First-principles data

kesterite Cu2ZnSnSe4 (I-4) was studied in r2SCAN meta-GGA, where its rms displacement of Cu along c at 298 K equals 0.130 Å, its Cu RMS displacement ⊥ c at 298 K equals 0.132 Å, its rms displacement of Zn along c at 298 K equals 0.116 Å, its Zn RMS displacement ⊥ c at 298 K equals 0.117 Å, its rms displacement of Sn along c at 298 K equals 0.097 Å and its Sn RMS displacement ⊥ c at 298 K equals 0.099 Å.
Sr₃P₃N₇ (P2/c) was studied in r2SCAN meta-GGA, where its square root of the a-axis mean-square displacement of N at 298 K equals 0.077 Å, its rms displacement of N along the b axis at 298 K equals 0.078 Å and its rms displacement of N along c at 298 K equals 0.080 Å.
Within r2SCAN meta-GGA, aluminum diboride (P6/mmm) is found to have an rms displacement of Al along c at 298 K of 0.070 Å, an Al RMS displacement ⊥ c at 298 K of 0.076 Å, an rms displacement of B along c at 298 K of 0.076 Å and a B RMS displacement ⊥ c at 298 K of 0.060 Å.
Within r2SCAN meta-GGA, Ni5Ge3 (C2/c) is found to have a square root of the a-axis mean-square displacement of Ni at 298 K of 0.084 Å, an rms displacement of Ni along the b axis at 298 K of 0.088 Å, an rms displacement of Ni along c at 298 K of 0.092 Å, a square root of the a-axis mean-square displacement of Ge at 298 K of 0.086 Å, an rms displacement of Ge along the b axis at 298 K of 0.079 Å and an rms displacement of Ge along c at 298 K of 0.082 Å.
Within r2SCAN meta-GGA, BaNi₂Si₂ (Cmcm) is found to have a square root of the a-axis mean-square displacement of Ba at 298 K of 0.137 Å, an rms displacement of Ba along the b axis at 298 K of 0.091 Å, an rms displacement of Ba along c at 298 K of 0.090 Å, a square root of the a-axis mean-square displacement of Ni at 298 K of 0.070 Å, an rms displacement of Ni along the b axis at 298 K of 0.075 Å and an rms displacement of Ni along c at 298 K of 0.103 Å.
CaZrRuO₆ (P-31c) was studied in r2SCAN meta-GGA, where its rms displacement of O along c at 298 K equals 0.104 Å and its O RMS displacement ⊥ c at 298 K equals 0.096 Å.
Within r2SCAN meta-GGA, suolunite (Ca₂Si₂O₅(OH)₂·H₂O) (Fdd2) is found to have a square root of the a-axis mean-square displacement of Si at 298 K of 0.074 Å, an rms displacement of Si along the b axis at 298 K of 0.074 Å, an rms displacement of Si along c at 298 K of 0.074 Å, a square root of the a-axis mean-square displacement of O at 298 K of 0.107 Å, an rms displacement of O along the b axis at 298 K of 0.101 Å and an rms displacement of O along c at 298 K of 0.095 Å.
Within r2SCAN meta-GGA, BaVO₂(AsO₄) (P2₁/c) is found to have a square root of the a-axis mean-square displacement of Ba at 298 K of 0.108 Å, an rms displacement of Ba along the b axis at 298 K of 0.093 Å, an rms displacement of Ba along c at 298 K of 0.101 Å, a square root of the a-axis mean-square displacement of V at 298 K of 0.090 Å, an rms displacement of V along the b axis at 298 K of 0.077 Å and an rms displacement of V along c at 298 K of 0.081 Å.
LiMoO₂(PO₄) (P2₁/c) was studied in r2SCAN meta-GGA, where its square root of the a-axis mean-square displacement of Li at 298 K equals 0.208 Å, its rms displacement of Li along the b axis at 298 K equals 0.162 Å, its rms displacement of Li along c at 298 K equals 0.131 Å, its square root of the a-axis mean-square displacement of Mo at 298 K equals 0.068 Å, its rms displacement of Mo along the b axis at 298 K equals 0.081 Å and its rms displacement of Mo along c at 298 K equals 0.077 Å.
Within r2SCAN meta-GGA, CdBeO₂ (I-42d) is found to have an rms displacement of Cd along c at 298 K of 0.108 Å, a Cd RMS displacement ⊥ c at 298 K of 0.081 Å, an rms displacement of Be along c at 298 K of 0.081 Å, a Be RMS displacement ⊥ c at 298 K of 0.074 Å, an rms displacement of O along c at 298 K of 0.087 Å and an O RMS displacement ⊥ c at 298 K of 0.074 Å.
Within r2SCAN meta-GGA, NaLi₂PO₄ (Pnma) is found to have a square root of the a-axis mean-square displacement of P at 298 K of 0.078 Å, an rms displacement of P along the b axis at 298 K of 0.067 Å, an rms displacement of P along c at 298 K of 0.074 Å, a square root of the a-axis mean-square displacement of O at 298 K of 0.101 Å, an rms displacement of O along the b axis at 298 K of 0.087 Å and an rms displacement of O along c at 298 K of 0.097 Å.
SrBiO₂F (P2₁/m) was studied in r2SCAN meta-GGA, where its square root of the a-axis mean-square displacement of Sr at 298 K equals 0.097 Å, its rms displacement of Sr along the b axis at 298 K equals 0.088 Å, its rms displacement of Sr along c at 298 K equals 0.099 Å, its square root of the a-axis mean-square displacement of Bi at 298 K equals 0.111 Å, its rms displacement of Bi along the b axis at 298 K equals 0.093 Å and its rms displacement of Bi along c at 298 K equals 0.095 Å.
Within r2SCAN+U, Sr₃Cr(BO₃)₃ (R-3) is found to have an rms displacement of O along c at 298 K of 0.079 Å and an O RMS displacement ⊥ c at 298 K of 0.086 Å.
La₂GeO₄(CO₃) (P-1) was studied in r2SCAN meta-GGA, where its square root of the a-axis mean-square displacement of La at 298 K equals 0.079 Å, its rms displacement of La along the b axis at 298 K equals 0.082 Å, its rms displacement of La along c at 298 K equals 0.075 Å, its square root of the a-axis mean-square displacement of Ge at 298 K equals 0.066 Å, its rms displacement of Ge along the b axis at 298 K equals 0.068 Å and its rms displacement of Ge along c at 298 K equals 0.070 Å.
NiTi3V2(PO4)6 (R3) was studied in r2SCAN+U, where its rms displacement of Ni along c at 298 K equals 0.065 Å, its Ni RMS displacement ⊥ c at 298 K equals 0.072 Å, its rms displacement of Ti along c at 298 K equals 0.061 Å, its Ti RMS displacement ⊥ c at 298 K equals 0.065 Å, its rms displacement of V along c at 298 K equals 0.063 Å and its V RMS displacement ⊥ c at 298 K equals 0.073 Å.
zinc tetraborate (Cmcm) was studied in r2SCAN meta-GGA, where its square root of the a-axis mean-square displacement of Zn at 298 K equals 0.067 Å, its rms displacement of Zn along the b axis at 298 K equals 0.069 Å, its rms displacement of Zn along c at 298 K equals 0.061 Å, its square root of the a-axis mean-square displacement of B at 298 K equals 0.057 Å, its rms displacement of B along the b axis at 298 K equals 0.057 Å and its rms displacement of B along c at 298 K equals 0.057 Å.